Simulation summary

LuHI2 [P63/mmc], +1.6% uniaxial strain along [11-20]; PBEsol+D3(BJ); calculated electronic band gap 2.75 eV